Ag2HgGeTe4 in I-4 / r2SCAN+rVV10 / formation energy -0.09 eV per atom
K3CuF6 in Ia-3 / DFT-r2SCAN / formation energy -2.50 eV per atom
VW in Pm-3m / DFT-r2SCAN / formation energy -0.08 eV per atom
BaCaSc2O5 in P4/mmm / DFT-HSE06 / formation energy -3.29 eV per atom
ZnBe3Te4 in P63mc / DFT-r2SCAN / formation energy -0.47 eV per atom
CaAlSnN3 in Cm / DFT-HSE06 / formation energy -0.74 eV per atom
Ba3GeO in P42/nmc / r2SCAN+rVV10 / formation energy -1.56 eV per atom
SbS2 in C2/m / r2SCAN+rVV10 / formation energy -0.26 eV per atom
Cd4Ta2O9 in Cc / DFT-r2SCAN / formation energy -2.15 eV per atom
HfTi2Nb2C4As in R-3m / DFT-r2SCAN / formation energy -0.88 eV per atom
Cu2WMoO8 in P-1 / DFT-r2SCAN / formation energy -1.72 eV per atom
Ba4GeSe2 in I-42d, NSP calculation / DFT-r2SCAN / formation energy -1.59 eV per atom
Ca3WO6 in R-3 / r2SCAN+rVV10 / formation energy -3.12 eV per atom; vs lab value: Ca3WO6 (P21/c): formation enthalpy = -2933 kJ/mol (298 K)
TiSn2 in Fddd / r2SCAN+rVV10 / formation energy -0.24 eV per atom
La2TmRu2 in I4/mmm / DFT-r2SCAN / formation energy -0.26 eV per atom
Ta36InSi17C18 in P-6m2 / DFT-r2SCAN / formation energy -0.52 eV per atom
NaMoAs2 in P-6m2 / r2SCAN+rVV10 / formation energy -0.33 eV per atom
RbSc15O4 in P63/mmc / DFT-r2SCAN / formation energy -1.22 eV per atom
FeCo2 in Fmmm / DFT-r2SCAN / formation energy -0.08 eV per atom
CaZr2C2O in P4/nmm / DFT-r2SCAN / formation energy -1.66 eV per atom
Ni3Ge2 in Cmcm / DFT-r2SCAN / formation energy -0.25 eV per atom
Ba2CaThH2O4 in P21/c / DFT-r2SCAN / formation energy -2.60 eV per atom
CsK2SiF7 in P4/mbm / r2SCAN+rVV10 / formation energy -3.38 eV per atom
Li2CaMg2ON2 in R-3m / r2SCAN+rVV10 / formation energy -1.37 eV per atom
LiYS2 in C2/m / r2SCAN+rVV10 / formation energy -2.09 eV per atom
PrNdF6 in C2 / DFT-r2SCAN / formation energy -4.45 eV per atom
Ge2TeSe in R3m / r2SCAN+rVV10 / formation energy -0.14 eV per atom
Cs6AlSb3 in P21/m / r2SCAN+rVV10 / formation energy -0.64 eV per atom
Sc3FeC4 in Immm, NSP calculation / DFT-r2SCAN / formation energy -0.48 eV per atom
Zr4CN3 in Pm-3m / DFT-r2SCAN / formation energy -1.74 eV per atom
Ac2MgSiN4 in Pnma / r2SCAN+rVV10 / formation energy -1.43 eV per atom
Zr9Ga2C6 in P2/m / DFT-r2SCAN / formation energy -0.89 eV per atom